formula & case & functional & remark & result \\
\hline
gaseous PbOCl2 & name: dichlorooxolead & CCSD(T)//ωB97X-D3(BJ) & not checked against measurements & vertical IE 10.45 eV; adiabatic ionization potential 10.07 eV; vertical electron affinity (VEA) 2.43 eV; adiabatic electron affinity EA_ad 3.84 eV \\
amorphous Si$_{3}$N$_{4}$ with 4.3×10¹⁴ cm⁻² NH$_{2}$ and 4.3×10¹⁴ cm⁻² NH & reaction [C5H7O2]* + Ru(tmm)(CO)3 → [C5H7O2]Ru(tmm)(CO)2* + CO (Ru(tmm)(CO)3 = tricarbonyl(trimethylenemethane)ruthenium) at a full inhibitor layer of acetylacetone (enol) (bound by Hacac + NH2* → C5H7O2* + NH3; 3.4 per nm²), 1.16 nm² periodic slab, gas held at 10 Pa & transition-state theory on optB88-vdW//r²SCAN+rVV10 & not checked against measurements; its edge-sharing tetrahedra may be unusually reactive; one patch of a glass that a learned potential made; the slab has a lower form; with estimated vibrations & E$_{a}$ for desorption of the gaseous product (Arrhenius, 250 °C) 0.16 eV; log10 of the desorption rate constant of the gaseous product in s⁻¹ at 250 °C 12.0 \\
clean Mo(110) surface & surface Mo atom (bonded to 10 Mo, and to Cl of the adsorbate; level with the adsorbate-free surface's top heavy atom; one of 3 alike) beside reacted HCl (split into Cl (on Mo) and H (on Mo)), adsorbed at a surface density of 0.89 × 10¹⁴ per cm² & r²SCAN on r²SCAN+rVV10 geometries & other products may be lower & Bader effective charge of molybdenum in the ground state 0.11 e; Bader charge of Mo with the core hole (hole charge included) -0.31 e \\
Te-doped 3C-SiC (F-43m, 7.6×10²⁰ cm⁻³, 1.56% of C sites substituted) & periodically doped with neutral impurities, r2SCAN cell parameters from before doping, excluding SOC & r²SCAN & not checked against measurements; the Fermi level is uncertain & E$_{F}$ − E$_{CBM}$ 0.516 eV \\